Computed values

When gaseous SbPhCl2 (name: dichloro(phenyl)antimony) is calculated with G0W0@ωB97X-D3(BJ)//ωB97X-D3(BJ) (remark: not checked against measurements), the ionisation energy of occupied level 8, counted from the highest, degenerate levels grouped is 13.0 eV, the ionisation energy of occupied level 9, counted from the highest, degenerate levels grouped is 13.3 eV, the ionisation energy of occupied level 10, counted from the highest, degenerate levels grouped is 14.0 eV, the ionisation energy of occupied level 11, counted from the highest, degenerate levels grouped is 14.9 eV, the ionisation energy of occupied level 12, counted from the highest, degenerate levels grouped is 15.6 eV and the ionisation energy of occupied level 13, counted from the highest, degenerate levels grouped is 17.1 eV.
When gaseous Te(SiMe3)F (name: fluoro(trimethylsilyl)tellurium) is calculated with G0W0@ωB97X-D3(BJ)//ωB97X-D3(BJ) (remark: not checked against measurements), the ionisation energy of occupied level 8, counted from the highest, degenerate levels grouped is 14.4 eV, the ionisation energy of occupied level 9, counted from the highest, degenerate levels grouped is 14.7 eV, the ionisation energy of occupied level 10, counted from the highest, degenerate levels grouped is 14.8 eV, the ionisation energy of occupied level 11, counted from the highest, degenerate levels grouped is 15.0 eV, the ionisation energy of occupied level 12, counted from the highest, degenerate levels grouped is 16.0 eV and the ionisation energy of occupied level 13, counted from the highest, degenerate levels grouped is 19.6 eV.
When gaseous SeH(NHMe) (name: hydrido(methylamido)selenium) is calculated with G0W0@ωB97X-D3(BJ)//ωB97X-D3(BJ) (remark: not checked against measurements), the ionisation energy of occupied level 8, counted from the highest, degenerate levels grouped is 21.1 eV, the ionisation energy of occupied level 9, counted from the highest, degenerate levels grouped is 22.8 eV and the ionisation energy of occupied level 10, counted from the highest, degenerate levels grouped is 28.0 eV.
We ran G0W0@ωB97X-D3(BJ)//ωB97X-D3(BJ) on gaseous Si(SH)2 (name: bis(sulfanyl)silicon) (remark: not checked against measurements) and found that its ionisation energy of occupied level 8, counted from the highest, degenerate levels grouped is 22.5 eV and its ionisation energy of occupied level 9, counted from the highest, degenerate levels grouped is 23.5 eV.
We ran G0W0@ωB97X-D3(BJ)//ωB97X-D3(BJ) on gaseous GaF3(NCMe) (name: (acetonitrile)trifluorogallium) (remark: not checked against measurements) and found that its ionisation energy of occupied level 8, counted from the highest, degenerate levels grouped is 19.6 eV, its ionisation energy of occupied level 9, counted from the highest, degenerate levels grouped is 26.9 eV, its ionisation energy of occupied level 10, counted from the highest, degenerate levels grouped is 27.1 eV, its ionisation energy of occupied level 11, counted from the highest, degenerate levels grouped is 31.2 eV and its ionisation energy of occupied level 12, counted from the highest, degenerate levels grouped is 35.1 eV.